First-principles data

Compound & Space group & Case & Theory & Result \\
\hline
GaAl$_{5}$N$_{6}$ & R3 & - & SevenNet-l3i5+D3(BJ) (machine-learned potential) & K$_{0}$ 200 GPa \\
Pb$_{2}$SnO$_{3}$ & P2$_{1}$/m & uniaxial strain ∥ [100]: -3.6%, transverse dimensions constant & HSE06@PBE & calculated min. direct gap 2.692 eV \\